{"compound": "Sn2S3Se", "space_group": "Pm, #6", "method": "TM", "remark": "doubtful: it includes the strain energy of another functional's geometry", "relative energy E_rel (reference: P-1 ordering) [meV atom⁻¹]": 1.511}